Calculated properties

At the ωB97X-D3(BJ) level, gaseous Nb(CF3)Cl4⁺ (doublet, cation of: tetrachloro(trifluoromethyl)niobium) shows a Nb-C internuclear distance of 2.961 Å, a Nb–Cl interatomic distance (central atom to ligand) of 2.198 Å, a minimum C-Nb-Cl angle of 75 deg, a largest ∠C–Nb–Cl of 180 deg, a narrowest Cl–Nb–Cl angle of 104 deg and a widest angle at niobium between two Nb–Cl bonds of 114 deg.